Calculated properties

Calculations on OH⁻-mediated Ge–Si bond scission in the SiGe model cluster Ge(SiH3)2F-SiH3 in water (with 3 extra explicit water molecules and 1 M etchant, via an associative route) with r2SCAN-D4/SMD//B3LYP-D4 (remark: this method missed its lab check; the change with temperature is unreliable; ωB97M-V's barriers for Ge and SiGe are far above those from measured etch rates) yield a log10(k_Eyring/s⁻¹) per bond at 80 °C with 1 mol/L etchant of -5.1.
Calculations on the aqueous cleavage of the Si-C bond of Si(OSiH3)(OH)2-CH3 (a cluster model of a low-k organosilicate) by OH⁻ (3 further explicit waters, etchant at 1 mol/L, associative path) with PBE0-D3(BJ)/SMD//B3LYP-D4 (remark: this method missed its lab check; the change with temperature is unreliable; B3LYP-D4 and ωB97M-V disagree, so the saddle may be misplaced) yield a log10(k_Eyring/s⁻¹) per bond at 80 °C with 1 mol/L etchant of -7.5.